Task: estimate the DSH result for Al8As3PSb4 (space group C2, #5).
Answer: calculated energy band gap 1.9 eV

Q: What does MACE-MPA-0 (machine-learned potential) give for the point defect Va_Ca⁰ (5-fold site) in Ca2MnGe2 (space group C2/m, #12) (30-atom simulation cell, with respect to the elemental phases)?
A: The ΔEf is 2.2 eV.

Q: What does r²SCAN give for the point defect Ni_Sn in alpha-tin (on 1 of 32 sublattice sites)?
A: The a is 6.511 Å, the mean distance between the dopant and its 4 nearest neighbours is 2.468 Å and the per-atom volume change ΔV/V0 is -2.549 %.

Task: estimate the PET-OMat-S (machine-learned potential) result for a neutral Co-on-Ir antisite in Ti4Ir2Co (space group R-3m) (28-atom cell, from the pure elements).
Answer: ΔEf 1.2 eV